Relaxed structures from a DFT study of these cases:
- HfCl4 adsorbed on a full inhibitor layer of butanethiol (bound by BuSH → C4H9S* + ½ H2; 5.9 per nm²) on bare Cu(100)
- the reaction HfCl4 → HfCl3* + Cl* at a full inhibitor layer of butanethiol (bound by BuSH → C4H9S* + ½ H2; 5.9 per nm²) on bare Cu(100)
- the reaction [C4H9S]* + HfCl4 → Cl* + [C4H9S]HfCl3 at a full inhibitor layer of butanethiol (bound by BuSH → C4H9S* + ½ H2; 5.9 per nm²) on bare Cu(100)
- HfCl4 adsorbed on a full inhibitor layer of butanethiol (bound by BuSH → C4H9S* + ½ H2; 5.9 per nm²), less one molecule per cell, on bare Cu(100)
- the reaction [C4H9S]* + HfCl4 → Cl* + [C4H9S]HfCl3 at a full inhibitor layer of butanethiol (bound by BuSH → C4H9S* + ½ H2; 5.9 per nm²), less one molecule per cell, on bare Cu(100)

They can include metastable forms and reference structures, such as a clean host or a free molecule. Learned potentials proposed many of the starting structures, and made any amorphous part.

A slab (C20ClCu64H45S5), relaxed in r2SCAN+rVV10 with the first 32 atoms held:
135
Lattice="10.07 0 0 0 10.07 0 0 0 30" pbc="T T F"
Cu 1.259 1.259 6
Cu 3.776 1.259 6
Cu 6.294 1.259 6
Cu 8.811 1.259 6
Cu 1.259 3.776 6
Cu 3.776 3.776 6
Cu 6.294 3.776 6
Cu 8.811 3.776 6
Cu 1.259 6.294 6
Cu 3.776 6.294 6
Cu 6.294 6.294 6
Cu 8.811 6.294 6
Cu 1.259 8.811 6
Cu 3.776 8.811 6
Cu 6.294 8.811 6
Cu 8.811 8.811 6
Cu 0 0 7.78
Cu 2.518 0 7.78
Cu 5.035 0 7.78
Cu 7.552 0 7.78
Cu 0 2.518 7.78
Cu 2.518 2.518 7.78
Cu 5.035 2.518 7.78
Cu 7.552 2.518 7.78
Cu 0 5.035 7.78
Cu 2.518 5.035 7.78
Cu 5.035 5.035 7.78
Cu 7.552 5.035 7.78
Cu 0 7.552 7.78
Cu 2.518 7.552 7.78
Cu 5.035 7.552 7.78
Cu 7.552 7.552 7.78
Cu 1.271 1.25 9.575
Cu 3.781 1.285 9.553
Cu 6.317 1.272 9.579
Cu 8.85 1.253 9.579
Cu 1.257 3.764 9.593
Cu 3.783 3.784 9.603
Cu 6.285 3.787 9.575
Cu 8.851 3.779 9.566
Cu 1.203 6.315 9.552
Cu 3.764 6.283 9.554
Cu 6.295 6.274 9.578
Cu 8.786 6.295 9.617
Cu 1.241 8.819 9.588
Cu 3.754 8.807 9.574
Cu 6.321 8.79 9.554
Cu 8.803 8.801 9.582
Cu 7.556 2.476 11.309
Cu 2.491 5.034 11.292
Cu 2.532 7.601 11.349
Cu 4.963 7.63 11.314
Cu 5.059 10.067 11.254
Cu 7.473 0.058 11.365
Cu 0.057 2.508 11.439
Cu 5.114 2.453 11.39
Cu 2.629 2.583 11.396
Cu 4.96 4.995 11.415
Cu 7.523 5.015 11.366
Cu 10.012 7.556 11.416
Cu 2.653 10.021 11.38
Cu 0.031 10.068 11.411
Cu 10.054 5.039 11.451
Cu 7.456 7.518 11.465
S 1.475 1.243 12.793
S 1.445 6.297 12.839
S 8.747 8.902 12.814
S 8.595 3.682 12.869
S 5.955 6.427 12.914
Cl 4.42 3.15 13.441
H 7.067 1.63 14.306
H 6.799 4.135 14.334
H 4.227 7.363 14.29
H 0.34 8.454 14.427
C 7.758 3.648 14.516
H 2.879 5.391 14.52
C 5.273 7.123 14.492
C 9.419 8.902 14.528
C 1.645 1.576 14.595
C 1.933 5.935 14.591
H 2.152 2.54 14.658
H 0.644 4.236 14.722
H 5.806 8.063 14.657
H 9.535 9.949 14.81
H 3.452 0.493 14.985
H 0.627 1.684 14.978
C 7.547 2.255 15.069
H 2.108 6.898 15.078
H 8.353 4.266 15.192
H 8.372 7.14 15.158
H 1.994 9.597 15.153
H 8.512 1.789 15.304
C 0.885 5.122 15.317
C 2.419 0.516 15.351
H 4.965 5.199 15.383
H 10.028 5.7 15.391
C 8.575 8.15 15.531
C 5.428 6.156 15.649
H 7.606 8.643 15.644
H 6.49 5.943 15.808
H 5.708 2.733 16.052
H 5.996 0.248 16.216
C 6.677 2.299 16.323
H 2.272 4.114 16.609
C 1.351 4.702 16.708
H 3.766 6.923 16.775
H 0.164 7.565 16.771
C 2.385 0.794 16.854
C 6.471 0.922 16.936
H 0.004 3.011 16.882
C 4.819 6.678 16.944
C 9.274 8.082 16.887
H 2.943 1.715 17.063
H 7.128 2.972 17.061
H 7.426 0.475 17.231
H 1.35 0.99 17.156
H 5.308 7.618 17.223
H 9.519 9.099 17.218
H 1.62 5.591 17.291
H 3.965 9.481 17.386
C 0.296 3.896 17.454
H 2.343 8.811 17.532
H 9.465 4.49 17.62
H 8.155 6.377 17.612
C 2.941 9.714 17.678
H 5.835 0.966 17.822
H 4.436 4.735 17.823
C 8.432 7.381 17.943
C 4.936 5.672 18.081
H 7.506 7.929 18.131
H 5.982 5.438 18.293
H 0.659 3.559 18.427
H 2.94 9.947 18.746
H 8.966 7.286 18.89
H 4.485 6.05 19.001

A slab (C20Cl4Cu64H45HfS5), relaxed in r2SCAN+rVV10 with the first 32 atoms held:
139
Lattice="10.07 0 0 0 10.07 0 0 0 30" pbc="T T F"
Cu 1.259 1.259 6
Cu 3.776 1.259 6
Cu 6.294 1.259 6
Cu 8.811 1.259 6
Cu 1.259 3.776 6
Cu 3.776 3.776 6
Cu 6.294 3.776 6
Cu 8.811 3.776 6
Cu 1.259 6.294 6
Cu 3.776 6.294 6
Cu 6.294 6.294 6
Cu 8.811 6.294 6
Cu 1.259 8.811 6
Cu 3.776 8.811 6
Cu 6.294 8.811 6
Cu 8.811 8.811 6
Cu 0 0 7.78
Cu 2.518 0 7.78
Cu 5.035 0 7.78
Cu 7.552 0 7.78
Cu 0 2.518 7.78
Cu 2.518 2.518 7.78
Cu 5.035 2.518 7.78
Cu 7.552 2.518 7.78
Cu 0 5.035 7.78
Cu 2.518 5.035 7.78
Cu 5.035 5.035 7.78
Cu 7.552 5.035 7.78
Cu 0 7.552 7.78
Cu 2.518 7.552 7.78
Cu 5.035 7.552 7.78
Cu 7.552 7.552 7.78
Cu 1.235 1.237 9.545
Cu 3.777 1.248 9.546
Cu 1.248 3.784 9.546
Cu 6.305 3.772 9.547
Cu 6.301 6.317 9.544
Cu 6.3 1.251 9.551
Cu 8.802 1.254 9.583
Cu 3.778 3.782 9.577
Cu 8.825 3.771 9.633
Cu 1.256 6.303 9.556
Cu 3.783 6.307 9.56
Cu 8.829 6.308 9.588
Cu 1.254 8.805 9.581
Cu 3.771 8.822 9.636
Cu 6.307 8.813 9.606
Cu 8.791 8.792 9.582
Cu 10.068 0.009 11.327
Cu 2.529 2.542 11.276
Cu 4.949 2.589 11.331
Cu 2.597 4.958 11.342
Cu 5.011 5.004 11.318
Cu 7.586 5.013 11.33
Cu 7.518 0.029 11.44
Cu 10.067 2.53 11.403
Cu 7.6 2.57 11.374
Cu 10.055 4.987 11.383
Cu 0.042 7.526 11.438
Cu 7.533 7.513 11.429
Cu 2.576 7.598 11.381
Cu 5.004 7.597 11.389
Cu 2.529 10.057 11.411
Cu 4.98 10.052 11.382
S 6.175 1.397 12.752
S 6.226 6.123 12.82
S 1.427 6.201 12.77
S 8.868 8.857 12.812
S 1.478 1.427 12.905
H 7.647 3.834 13.899
H 3.315 2.159 14.271
H 8.611 5.227 14.3
C 2.243 2.073 14.472
H 0.401 9.234 14.508
C 9.38 9.229 14.535
C 6.149 1.293 14.595
H 1.837 3.08 14.595
C 7.738 4.649 14.629
C 6.499 5.511 14.552
C 1.554 6.273 14.61
H 6.061 9.224 14.553
H 9.058 0.185 14.729
H 3.19 4.884 14.695
H 4.506 9.991 14.741
H 5.601 4.951 14.819
H 7.184 1.402 14.926
H 3.666 6.562 14.888
H 1.333 7.303 14.894
H 5.582 2.155 14.957
H 0.751 5.633 14.985
H 9.193 2.503 15.089
C 5.552 10.053 15.062
C 2.896 5.832 15.161
H 6.568 6.392 15.194
H 9.105 7.245 15.319
H 2.385 0.209 15.533
H 7.754 8.324 15.605
C 8.846 8.276 15.582
C 1.953 1.207 15.681
H 0.874 1.063 15.78
H 0.066 3.74 15.902
C 9.22 3.149 15.973
C 7.991 4.049 16.009
H 7.111 3.477 16.325
H 5.567 7.733 16.602
C 5.66 9.889 16.574
C 2.803 5.663 16.677
H 3.997 8.511 16.74
H 8.118 4.846 16.753
H 3.568 1.973 16.879
H 9.308 2.513 16.856
H 4.334 4.141 16.864
H 1.959 5 16.898
H 0.43 8.555 16.93
H 6.714 9.937 16.869
C 2.488 1.819 16.971
C 5.044 8.582 17.046
C 9.406 8.619 16.959
H 5.174 0.663 17.075
H 2.051 2.814 17.101
H 2.549 6.624 17.139
H 4.912 5.771 17.194
H 9.171 9.665 17.191
C 4.062 5.099 17.316
H 9.137 6.673 17.871
C 8.863 7.715 18.055
H 7.772 7.77 18.1
H 5.088 8.471 18.132
H 2.631 10.045 18.109
C 2.184 0.968 18.196
H 1.105 0.834 18.317
H 3.923 4.932 18.386
H 9.253 7.993 19.035
H 2.567 1.43 19.108
Cl 7.954 1.498 19.266
Cl 0.447 4.267 19.301
Cl 6.827 5.081 19.649
Hf 8.488 3.565 20.154
Cl 8.659 3.372 22.44

A slab (C20Cl4Cu64H45HfS5), relaxed in r2SCAN+rVV10 with the first 32 atoms held:
139
Lattice="10.07 0 0 0 10.07 0 0 0 30" pbc="T T F"
Cu 1.259 1.259 6
Cu 3.776 1.259 6
Cu 6.294 1.259 6
Cu 8.811 1.259 6
Cu 1.259 3.776 6
Cu 3.776 3.776 6
Cu 6.294 3.776 6
Cu 8.811 3.776 6
Cu 1.259 6.294 6
Cu 3.776 6.294 6
Cu 6.294 6.294 6
Cu 8.811 6.294 6
Cu 1.259 8.811 6
Cu 3.776 8.811 6
Cu 6.294 8.811 6
Cu 8.811 8.811 6
Cu 0 0 7.78
Cu 2.518 0 7.78
Cu 5.035 0 7.78
Cu 7.552 0 7.78
Cu 0 2.518 7.78
Cu 2.518 2.518 7.78
Cu 5.035 2.518 7.78
Cu 7.552 2.518 7.78
Cu 0 5.035 7.78
Cu 2.518 5.035 7.78
Cu 5.035 5.035 7.78
Cu 7.552 5.035 7.78
Cu 0 7.552 7.78
Cu 2.518 7.552 7.78
Cu 5.035 7.552 7.78
Cu 7.552 7.552 7.78
Cu 1.237 1.24 9.544
Cu 1.253 3.791 9.54
Cu 6.301 6.311 9.542
Cu 6.301 1.238 9.553
Cu 8.808 1.241 9.588
Cu 3.785 1.256 9.55
Cu 8.805 3.746 9.608
Cu 3.775 3.797 9.586
Cu 6.292 3.771 9.551
Cu 1.242 6.303 9.564
Cu 3.788 6.306 9.553
Cu 8.828 6.315 9.593
Cu 1.252 8.814 9.572
Cu 3.778 8.831 9.624
Cu 6.323 8.811 9.615
Cu 8.797 8.788 9.594
Cu 2.531 2.581 11.257
Cu 4.967 2.576 11.334
Cu 4.984 5.002 11.336
Cu 7.581 4.997 11.32
Cu 10.043 4.98 11.301
Cu 2.558 7.602 11.317
Cu 0.007 10.068 11.329
Cu 2.533 0.01 11.403
Cu 0.006 2.532 11.398
Cu 7.592 2.544 11.363
Cu 2.538 5.014 11.371
Cu 7.572 7.504 11.444
Cu 5.014 7.592 11.366
Cu 4.988 10.039 11.385
Cu 7.541 0.005 11.468
Cu 0.089 7.481 11.49
S 6.199 1.372 12.771
S 6.237 6.142 12.796
S 1.527 1.466 12.911
S 8.944 8.845 12.865
S 1.659 6.311 12.986
H 7.827 3.986 13.913
H 3.624 7.366 13.913
H 3.474 2.303 14.048
H 8.721 5.448 14.24
C 2.427 2.214 14.356
C 2.69 7.016 14.363
H 0.54 9.5 14.415
H 2.018 3.221 14.466
C 6.604 5.626 14.54
C 6.454 1.488 14.598
C 7.891 4.834 14.609
C 9.569 9.202 14.564
H 7.506 1.755 14.72
H 2.147 7.89 14.733
H 9.022 0.009 14.921
H 5.847 2.328 14.946
H 5.745 5.035 14.869
H 6.633 9.434 14.859
H 3.499 5.159 15.053
H 6.648 6.539 15.138
H 9.969 7.167 15.114
H 5.054 0.002 15.286
C 6.129 0.209 15.346
H 9.484 2.73 15.3
H 2.702 0.395 15.461
C 2.963 6.021 15.471
C 9.459 8.043 15.532
C 2.287 1.398 15.624
H 8.409 7.759 15.662
H 0.277 4.18 15.787
H 1.227 1.26 15.867
H 2.022 5.632 15.877
C 9.499 3.537 16.039
C 8.198 4.328 16.012
H 4.652 7.16 16.132
H 7.37 3.701 16.367
H 4.038 2.253 16.541
C 3.785 6.666 16.582
H 8.258 5.172 16.707
H 1.046 8.698 16.735
C 6.576 0.318 16.804
H 7.646 0.557 16.827
C 2.989 2.066 16.803
C 0 8.407 16.884
H 2.54 3.05 16.976
H 9.698 3.09 17.019
H 3.192 7.463 17.048
H 4.877 4.898 17.208
H 6.811 8.26 17.169
H 6.071 1.169 17.277
H 9.566 9.295 17.281
H 0.416 6.375 17.519
C 4.251 5.682 17.645
C 6.317 9.127 17.617
H 5.25 8.903 17.669
H 3.382 0.253 17.923
C 9.992 7.274 17.897
C 2.914 1.23 18.072
H 3.402 5.193 18.13
H 8.954 7.012 18.118
H 1.875 1.055 18.362
H 4.838 6.18 18.42
H 6.689 9.229 18.638
H 0.404 7.546 18.84
H 3.418 1.719 18.909
Cl 7.307 4.33 19.517
Cl 9.057 0.989 19.552
Cl 1.025 4.154 19.63
Hf 9.129 3.166 20.319
Cl 9.058 3.156 22.619

A slab (C20Cu64H45S5), relaxed in r2SCAN+rVV10 with the first 32 atoms held:
134
Lattice="10.07 0 0 0 10.07 0 0 0 27.5" pbc="T T F"
Cu 1.259 1.259 6
Cu 3.776 1.259 6
Cu 6.294 1.259 6
Cu 8.811 1.259 6
Cu 1.259 3.776 6
Cu 3.776 3.776 6
Cu 6.294 3.776 6
Cu 8.811 3.776 6
Cu 1.259 6.294 6
Cu 3.776 6.294 6
Cu 6.294 6.294 6
Cu 8.811 6.294 6
Cu 1.259 8.811 6
Cu 3.776 8.811 6
Cu 6.294 8.811 6
Cu 8.811 8.811 6
Cu 0 0 7.78
Cu 2.518 0 7.78
Cu 5.035 0 7.78
Cu 7.552 0 7.78
Cu 0 2.518 7.78
Cu 2.518 2.518 7.78
Cu 5.035 2.518 7.78
Cu 7.552 2.518 7.78
Cu 0 5.035 7.78
Cu 2.518 5.035 7.78
Cu 5.035 5.035 7.78
Cu 7.552 5.035 7.78
Cu 0 7.552 7.78
Cu 2.518 7.552 7.78
Cu 5.035 7.552 7.78
Cu 7.552 7.552 7.78
Cu 1.233 1.24 9.545
Cu 3.788 1.254 9.547
Cu 1.251 3.795 9.539
Cu 6.295 6.292 9.532
Cu 6.304 1.242 9.554
Cu 8.809 1.243 9.589
Cu 8.805 3.746 9.617
Cu 3.778 3.799 9.583
Cu 6.297 3.772 9.563
Cu 1.243 6.308 9.571
Cu 3.783 6.308 9.559
Cu 8.832 6.305 9.586
Cu 1.255 8.814 9.575
Cu 3.776 8.827 9.629
Cu 6.315 8.819 9.596
Cu 8.798 8.794 9.586
Cu 2.539 2.587 11.243
Cu 4.973 2.565 11.334
Cu 4.976 4.986 11.344
Cu 10.049 4.987 11.316
Cu 2.554 7.612 11.345
Cu 0.001 10.058 11.336
Cu 2.536 0.015 11.4
Cu 0 2.538 11.401
Cu 7.595 2.544 11.38
Cu 2.534 5.018 11.37
Cu 7.601 4.987 11.355
Cu 7.567 7.519 11.365
Cu 5.013 7.59 11.363
Cu 4.991 10.036 11.387
Cu 0.067 7.49 11.478
Cu 7.555 10.067 11.464
S 6.257 6.208 12.736
S 6.213 1.349 12.771
S 1.514 1.486 12.878
S 8.962 8.836 12.916
S 1.698 6.311 13.006
H 3.394 2.443 14.032
H 3.753 7.057 14.022
C 2.363 2.246 14.345
H 0.721 9.421 14.314
C 2.754 6.87 14.427
H 1.864 3.204 14.507
C 6.733 6.276 14.51
H 7.742 6.686 14.49
C 9.737 9.26 14.545
C 6.481 1.383 14.598
H 7.309 4.223 14.623
H 7.528 1.668 14.725
H 9.313 0.152 14.843
H 2.338 7.828 14.753
H 6.729 9.33 14.778
H 5.86 2.19 14.99
H 6.071 7.002 14.989
H 5.683 4.538 15.224
C 6.707 4.932 15.204
H 3.287 4.955 15.23
H 5.115 9.896 15.179
C 6.181 0.063 15.284
H 2.754 0.382 15.332
H 9.95 7.25 15.254
C 2.314 1.359 15.572
C 2.797 5.874 15.57
C 9.564 8.21 15.621
H 8.503 8.062 15.837
H 1.273 1.172 15.854
H 1.777 5.591 15.86
H 4.536 6.768 16.445
H 4.087 2.195 16.456
C 7.259 5.048 16.624
H 8.266 5.476 16.577
H 1.27 8.786 16.697
C 6.572 0.129 16.76
H 7.641 0.363 16.831
C 3.052 1.98 16.752
H 7.935 2.999 16.836
C 3.541 6.45 16.771
C 0.213 8.597 16.912
H 2.599 2.947 16.988
H 3.029 7.36 17.106
H 6.803 8.068 17.106
H 6.051 0.967 17.233
H 6.65 5.761 17.192
H 9.878 9.548 17.279
H 6.304 3.282 17.442
C 7.303 3.719 17.362
H 5.211 8.692 17.52
C 6.277 8.923 17.534
H 4.231 4.587 17.639
H 0.498 6.58 17.648
H 3.492 0.116 17.765
C 3.679 5.481 17.936
C 3.042 1.088 17.985
C 0.084 7.532 17.992
H 2.021 0.906 18.327
H 2.7 5.16 18.302
H 9.107 7.36 18.25
H 7.695 3.836 18.374
H 6.585 9.014 18.578
H 3.599 1.533 18.812
H 4.212 5.94 18.772
H 0.614 7.816 18.903

A slab (C20Cu64H45S5), relaxed in r2SCAN+rVV10 with the first 32 atoms held:
134
Lattice="10.07 0 0 0 10.07 0 0 0 27.5" pbc="T T F"
Cu 1.259 1.259 6
Cu 3.776 1.259 6
Cu 6.294 1.259 6
Cu 8.811 1.259 6
Cu 1.259 3.776 6
Cu 3.776 3.776 6
Cu 6.294 3.776 6
Cu 8.811 3.776 6
Cu 1.259 6.294 6
Cu 3.776 6.294 6
Cu 6.294 6.294 6
Cu 8.811 6.294 6
Cu 1.259 8.811 6
Cu 3.776 8.811 6
Cu 6.294 8.811 6
Cu 8.811 8.811 6
Cu 0 0 7.78
Cu 2.518 0 7.78
Cu 5.035 0 7.78
Cu 7.552 0 7.78
Cu 0 2.518 7.78
Cu 2.518 2.518 7.78
Cu 5.035 2.518 7.78
Cu 7.552 2.518 7.78
Cu 0 5.035 7.78
Cu 2.518 5.035 7.78
Cu 5.035 5.035 7.78
Cu 7.552 5.035 7.78
Cu 0 7.552 7.78
Cu 2.518 7.552 7.78
Cu 5.035 7.552 7.78
Cu 7.552 7.552 7.78
Cu 1.233 1.236 9.545
Cu 3.775 1.246 9.546
Cu 6.298 1.249 9.55
Cu 1.248 3.786 9.545
Cu 6.305 3.771 9.545
Cu 6.304 6.316 9.541
Cu 8.8 1.254 9.581
Cu 3.775 3.782 9.576
Cu 8.827 3.771 9.63
Cu 1.257 6.305 9.558
Cu 3.782 6.308 9.56
Cu 8.832 6.308 9.589
Cu 1.255 8.805 9.584
Cu 3.771 8.822 9.638
Cu 6.306 8.813 9.605
Cu 8.792 8.791 9.582
Cu 10.062 0.009 11.327
Cu 2.524 2.541 11.273
Cu 4.943 2.587 11.328
Cu 2.597 4.959 11.344
Cu 5.011 5.001 11.312
Cu 7.597 5.008 11.331
Cu 7.516 0.027 11.438
Cu 10.06 2.534 11.401
Cu 7.595 2.568 11.369
Cu 10.062 4.99 11.385
Cu 0.043 7.529 11.446
Cu 7.538 7.515 11.422
Cu 2.578 7.6 11.385
Cu 5.008 7.593 11.39
Cu 4.977 10.048 11.383
Cu 2.525 10.062 11.415
S 6.177 1.404 12.745
S 6.24 6.112 12.802
S 1.433 6.203 12.781
S 8.864 8.862 12.827
S 1.451 1.442 12.9
H 7.659 3.831 14.008
H 3.245 2.282 14.26
H 8.592 5.248 14.405
C 2.179 2.141 14.461
C 6.467 5.528 14.545
C 9.381 9.244 14.549
H 0.402 9.273 14.513
C 6.171 1.346 14.588
H 1.719 3.126 14.58
C 1.567 6.284 14.622
H 6.109 9.276 14.589
C 7.706 4.675 14.708
H 3.187 4.881 14.737
H 9.036 0.192 14.752
H 5.564 4.968 14.792
H 4.548 10.03 14.796
H 7.207 1.482 14.905
H 5.592 2.207 14.934
H 3.685 6.56 14.851
H 1.347 7.317 14.899
H 0.767 5.646 15.006
C 5.6 0.038 15.093
C 2.912 5.85 15.169
H 6.507 6.422 15.173
H 9.134 7.244 15.286
H 2.378 0.274 15.503
H 9.161 2.531 15.533
C 8.882 8.264 15.59
C 1.942 1.266 15.675
H 7.791 8.306 15.65
H 0.869 1.111 15.816
C 7.864 4.159 16.135
H 10.021 3.926 16.162
C 9.123 3.316 16.294
H 6.983 3.564 16.403
C 5.738 9.969 16.606
C 2.855 5.746 16.694
H 5.706 7.811 16.675
H 3.6 2.044 16.797
H 7.883 5.001 16.835
H 4.116 8.549 16.803
C 2.528 1.875 16.943
H 4.355 4.199 16.903
H 0.511 8.569 16.874
H 6.797 10.041 16.882
H 2.003 5.111 16.967
C 9.488 8.559 16.959
H 5.239 0.739 17.102
H 2.085 2.863 17.103
H 4.982 5.827 17.135
H 2.635 6.733 17.119
C 5.162 8.654 17.105
H 9.182 2.844 17.278
C 4.122 5.182 17.32
H 9.205 9.573 17.269
H 9.411 6.549 17.755
H 2.744 0.016 18.041
C 9.065 7.552 18.018
H 7.976 7.513 18.112
C 2.301 1.007 18.172
H 5.211 8.565 18.193
H 1.233 0.867 18.357
H 4.015 5.068 18.401
H 9.478 7.8 18.998
H 2.74 1.453 19.067

A slab (C20Cl4Cu64H45HfS5), relaxed in r2SCAN+rVV10 with the first 32 atoms held:
139
Lattice="10.07 0 0 0 10.07 0 0 0 30" pbc="T T F"
Cu 1.259 1.259 6
Cu 3.776 1.259 6
Cu 6.294 1.259 6
Cu 8.811 1.259 6
Cu 1.259 3.776 6
Cu 3.776 3.776 6
Cu 6.294 3.776 6
Cu 8.811 3.776 6
Cu 1.259 6.294 6
Cu 3.776 6.294 6
Cu 6.294 6.294 6
Cu 8.811 6.294 6
Cu 1.259 8.811 6
Cu 3.776 8.811 6
Cu 6.294 8.811 6
Cu 8.811 8.811 6
Cu 0 0 7.78
Cu 2.518 0 7.78
Cu 5.035 0 7.78
Cu 7.552 0 7.78
Cu 0 2.518 7.78
Cu 2.518 2.518 7.78
Cu 5.035 2.518 7.78
Cu 7.552 2.518 7.78
Cu 0 5.035 7.78
Cu 2.518 5.035 7.78
Cu 5.035 5.035 7.78
Cu 7.552 5.035 7.78
Cu 0 7.552 7.78
Cu 2.518 7.552 7.78
Cu 5.035 7.552 7.78
Cu 7.552 7.552 7.78
Cu 6.293 6.298 9.526
Cu 1.246 1.245 9.553
Cu 6.307 1.238 9.554
Cu 8.804 1.238 9.585
Cu 3.788 1.266 9.561
Cu 1.278 3.784 9.576
Cu 3.787 3.78 9.604
Cu 6.298 3.77 9.579
Cu 8.777 3.771 9.571
Cu 1.255 6.314 9.564
Cu 3.78 6.288 9.566
Cu 8.821 6.307 9.568
Cu 1.264 8.808 9.576
Cu 3.771 8.81 9.622
Cu 6.305 8.825 9.591
Cu 8.785 8.817 9.575
Cu 2.523 0.002 11.348
Cu 0.027 2.54 11.276
Cu 0.033 5.011 11.286
Cu 7.575 5.011 11.346
Cu 0.046 0.011 11.36
Cu 4.986 2.547 11.36
Cu 7.56 2.533 11.368
Cu 2.529 2.57 11.381
Cu 2.527 5.021 11.405
Cu 4.982 4.984 11.357
Cu 0.049 7.532 11.365
Cu 2.527 7.567 11.391
Cu 4.992 7.59 11.356
Cu 7.552 7.55 11.354
Cu 4.991 10.028 11.375
Cu 7.567 10.046 11.485
S 6.249 6.272 12.731
S 6.205 1.3 12.806
S 9.073 8.803 12.928
S 2.087 1.219 13.237
S 2.159 6.373 13.324
Cl 9.343 2.286 13.42
Cl 9.421 5.318 13.445
Hf 1.352 3.774 13.762
H 3.66 9.753 14.085
H 3.815 7.815 14.239
H 4.292 6.117 14.359
H 7.725 6.879 14.432
H 0.875 9.043 14.375
C 3.297 0.633 14.48
H 4.114 1.338 14.471
Cl 3.659 3.741 14.497
C 6.726 6.46 14.503
C 3.475 6.812 14.511
C 6.476 1.5 14.629
C 9.878 9.098 14.597
H 7.44 1.997 14.71
H 7.21 4.382 14.711
H 9.629 0.064 14.836
H 6.062 7.215 14.927
H 7.123 9.543 14.916
H 5.712 2.195 14.981
C 6.722 5.168 15.294
C 6.484 0.207 15.416
H 5.698 4.838 15.477
H 9.866 7.139 15.466
H 5.481 9.842 15.453
C 9.501 8.142 15.712
H 1.624 0.813 15.845
H 8.417 8.069 15.802
C 2.671 0.499 15.873
C 2.956 6.742 15.934
H 2.078 7.384 16.037
Cl 0.732 3.666 16.087
H 2.618 5.725 16.148
H 2.662 9.51 16.144
H 8.506 5.577 16.419
C 7.457 5.346 16.619
H 3.375 2.344 16.725
H 4.375 8.155 16.725
C 6.995 0.489 16.831
H 8.064 0.718 16.773
H 4.885 6.484 16.838
C 4.019 7.143 16.949
C 3.369 1.283 16.981
H 7.854 3.262 16.997
H 1.049 8.796 16.989
H 4.413 0.969 17.053
C 10.057 8.571 17.074
H 6.522 1.402 17.206
H 7.041 6.207 17.154
H 7.038 8.462 17.412
H 9.586 9.509 17.384
C 7.373 4.107 17.493
H 6.332 3.838 17.699
C 6.737 9.43 17.818
H 0.293 6.576 17.867
C 9.864 7.507 18.147
H 5.675 9.363 18.063
C 2.674 1.081 18.32
H 1.637 1.421 18.268
H 8.809 7.28 18.305
H 7.881 4.258 18.448
C 3.515 7.073 18.383
H 2.658 7.733 18.532
H 2.667 0.027 18.611
H 3.194 6.059 18.631
H 7.283 9.585 18.75
H 3.17 1.642 19.115
H 4.291 7.363 19.094
H 0.209 7.837 19.102
